Computed values

crystal & case & method & remark & shortest distance from the molecule's Hf to an inhibitor's Cl [angstrom] & Hf height of the precursor above the pristine layer's top heavy atom [angstrom] & Bader net charge of the adsorbate [e] \\
\hline
amorphous HfO2 with 6.7 OH per nm² & tetrakis(dimethylamido)hafnium adsorbed on a full inhibitor layer of dichlorodimethylsilane (bound by SiMe2Cl2 + H* → SiC2H6Cl* + HCl; 3.3 per nm²), 1.19 nm² cell & r2SCAN+rVV10 & one patch of a glass that a learned potential made & 3.74 & 0.7 & 0.02 \\
clean ruthenium (0001) surface & HfCl4 adsorbed on a full inhibitor layer of dichlorodimethylsilane (bound by SiMe2Cl2 → SiC2H5Cl2* + ½ H2; 2.5 per nm²), 1.57 nm² supercell & r2SCAN+rVV10 & a state may have taken a lower form of the layer; the inhibitors move aside, over an unknown barrier & 2.65 & 1.2 & -0.10 \\